Simulation summary

- ordered InAs0.25P0.75 (P-43m): PBE highest phonon frequency at q = 0 for the cell used in the calculation 299.2 cm-1, energy relative to the composition-weighted average of InAs and InP in their F-43m forms 6.280 meV atom⁻¹
- magnesium oxide MgO (P4/mmm): LDA highest phonon frequency at q = 0 for the cell used in the calculation 672.6 cm-1
- diamond cubic Si (Fd-3m): LDA highest phonon frequency at q = 0 for the cell used in the calculation 520.5 cm-1
- aluminum antimonide AlSb (I-4m2): PBE+D3(BJ)-ATM highest phonon frequency at q = 0 for the cell used in the calculation 339.5 cm-1
- CuAu-ordered In0.5Ga0.5Sb: rev-vdW-DF2 highest phonon frequency at q = 0 for the cell used in the calculation 174.3 cm-1, energy relative to the composition-weighted average of InSb and GaSb in their F-43m forms 14.61 meV atom⁻¹
- ordered In0.5Al0.5P0.75As0.25 (Cm): PBEsol highest phonon frequency at q = 0 for the cell used in the calculation 426.8 cm-1
- tin lead sulfide Sn3PbS4 (Pm-3m): PET-OMAD-S (machine-learned potential) highest phonon frequency at q = 0 for the cell used in the calculation 148.6 cm-1
- K2AgSb (Cmcm): PBE highest phonon frequency at q = 0 for the cell used in the calculation 182.0 cm-1